Simulation summary

We ran DFT-LDA on Br$_2$Cl$_2$MnNi (space group #12) and found that its magnetic moment is 1.15 μ_B/atom.